{"formula": "Mg2Rh2Si", "sg": "P4/mbm, tetragonal", "case": "neutral carbon in an interstitial position (C(i)), 40 atoms per supercell", "xc": "r2SCAN", "largest shift of a host atom [Å]": 0.328}
{"formula": "YAgPd6O8", "sg": "Pm-3, cubic", "case": "neutral hydrogen in an interstitial position (H(i)), 32 atoms per supercell", "xc": "r2SCAN", "largest shift of a host atom [Å]": 0.141}
{"formula": "cubic Laves phase LaAl2", "case": "neutral nitrogen in an interstitial position (N(i)), 24 atoms per supercell", "xc": "r2SCAN", "largest shift of a host atom [Å]": 0.181}
{"formula": "LaRh6Ge4", "sg": "P-6m2", "case": "neutral N interstitial, 33-atom cell", "xc": "r2SCAN", "largest shift of a host atom [Å]": 0.227}
{"formula": "Cs2LiCrI6", "sg": "P-3m1, trigonal", "case": "neutral oxygen in an interstitial position (O(i)), 30 atoms per supercell", "xc": "r2SCAN", "largest shift of a host atom [Å]": 0.074}
{"formula": "Ga2Al2N3As", "sg": "Cm, monoclinic", "case": "neutral missing gallium atom (v(Ga)) (site 4 of 4), 32 atoms per supercell", "xc": "r2SCAN", "largest shift of a host atom [Å]": 0.742}
{"formula": "hcp Hf", "sg": "P6_3/mmc, hexagonal", "case": "neutral interstitial hafnium (Hf(i)), 36 atoms per supercell", "xc": "r2SCAN", "largest shift of a host atom [Å]": 0.422}
{"formula": "Mg5Ag6Al", "sg": "C2/m, monoclinic", "case": "neutral aluminum antisite on the silver site (Al(Ag)) (next to 6 Ag, 1 Al and 7 Mg), 24 atoms per supercell", "xc": "r2SCAN", "largest shift of a host atom [Å]": 0.075}
{"formula": "RbAgBr3", "sg": "I4/m", "case": "neutral O interstitial, 30-atom cell", "xc": "PBEsol", "largest shift of a host atom [Å]": 0.872}
{"formula": "BaAgGa6", "sg": "P4/mmm", "case": "neutral N interstitial, 32-atom cell", "xc": "r2SCAN", "largest shift of a host atom [Å]": 0.422}
{"formula": "Mg4YCu2", "sg": "R-3m", "case": "neutral C interstitial, 28-atom cell", "xc": "r2SCAN", "largest shift of a host atom [Å]": 0.340}
{"formula": "NbW3Mo2C3", "sg": "P3m1, trigonal", "case": "neutral interstitial carbon (C(i)), 36 atoms per supercell", "xc": "r2SCAN", "largest shift of a host atom [Å]": 0.165}
{"formula": "PbTiO3", "sg": "P2_1/m, monoclinic", "case": "neutral missing oxygen atom (v(O)) (2-fold site), 30 atoms per supercell", "xc": "HSE06", "largest shift of a host atom [Å]": 0.327}
{"formula": "Sc4InGaN2", "sg": "P-6m2", "case": "neutral N interstitial, 32-atom cell", "xc": "r2SCAN", "largest shift of a host atom [Å]": 0.351}
{"formula": "RbScCr2O8", "sg": "C2/m, monoclinic", "case": "neutral interstitial chromium (Cr(i)), 36 atoms per supercell", "xc": "r2SCAN", "largest shift of a host atom [Å]": 0.770}
{"formula": "SrPb2F6", "sg": "Immm, orthorhombic", "case": "neutral interstitial strontium (Sr(i)), 36 atoms per supercell", "xc": "HSE06", "largest shift of a host atom [Å]": 2.331}
{"formula": "Zn4HfSnO8", "sg": "P2/m, monoclinic", "case": "neutral hydrogen in an interstitial position (H(i)), 28 atoms per supercell", "xc": "r2SCAN", "largest shift of a host atom [Å]": 0.312}
{"formula": "SrCa2YPt", "sg": "P4/mmm, tetragonal", "case": "neutral interstitial yttrium (Y(i)), 30 atoms per supercell", "xc": "r2SCAN", "largest shift of a host atom [Å]": 3.175}
{"formula": "In3PSb2", "sg": "P-3m1, trigonal", "case": "neutral interstitial indium (In(i)), 24 atoms per supercell", "xc": "r2SCAN", "largest shift of a host atom [Å]": 0.494}
{"formula": "Ru6Pt", "sg": "C2/m", "case": "neutral H interstitial, 35-atom cell", "xc": "r2SCAN", "largest shift of a host atom [Å]": 0.053}
{"formula": "Ti5Si3", "sg": "I4/mcm, tetragonal", "case": "neutral carbon in an interstitial position (C(i)), 32 atoms per supercell", "xc": "r2SCAN", "largest shift of a host atom [Å]": 0.257}
{"formula": "Sr3ScIn12", "sg": "P4/mmm, tetragonal", "case": "neutral interstitial strontium (Sr(i)), 32 atoms per supercell", "xc": "r2SCAN", "largest shift of a host atom [Å]": 2.749}
{"formula": "Ti3Ga2N", "sg": "P4_132, cubic", "case": "neutral missing titanium atom (v(Ti)), 24 atoms per supercell", "xc": "r2SCAN", "largest shift of a host atom [Å]": 0.159}
{"formula": "Ge10SiC", "sg": "Cm, monoclinic", "case": "neutral interstitial silicon (Si(i)), 36 atoms per supercell", "xc": "r2SCAN", "largest shift of a host atom [Å]": 2.535}
{"formula": "Hf10In3Sb3", "sg": "P-62m, hexagonal", "case": "neutral carbon in an interstitial position (C(i)), 32 atoms per supercell", "xc": "r2SCAN", "largest shift of a host atom [Å]": 0.141}
{"formula": "LaTi2AlO6", "sg": "Pmc21", "case": "neutral O vacancy (site 3 of 4), 40-atom cell", "xc": "r2SCAN", "largest shift of a host atom [Å]": 0.086}
{"formula": "HfZrO4", "sg": "I41md", "case": "neutral O vacancy (site 3 of 5), 48-atom cell", "xc": "r2SCAN", "largest shift of a host atom [Å]": 0.082}
{"formula": "CuNiIrS4", "sg": "Imma, orthorhombic", "case": "neutral interstitial copper (Cu(i)), 28 atoms per supercell", "xc": "PBEsol", "largest shift of a host atom [Å]": 0.238}
{"formula": "YBiO2F2", "sg": "P-4m2, tetragonal", "case": "neutral interstitial oxygen (O(i)), 24 atoms per supercell", "xc": "HSE06", "largest shift of a host atom [Å]": 0.289}
{"formula": "Cu2Te", "sg": "C2/m, monoclinic", "case": "neutral interstitial copper (Cu(i)), 24 atoms per supercell", "xc": "r2SCAN+D3(BJ)", "largest shift of a host atom [Å]": 0.065}
{"formula": "HfZrAsP", "sg": "R3m, rhombohedral", "case": "neutral interstitial phosphorus (P(i)), 28 atoms per supercell", "xc": "r2SCAN", "largest shift of a host atom [Å]": 0.323}
{"formula": "Y8Ge3PS4", "sg": "R-3m, rhombohedral", "case": "neutral interstitial germanium (Ge(i)), 32 atoms per supercell", "xc": "r2SCAN", "largest shift of a host atom [Å]": 0.525}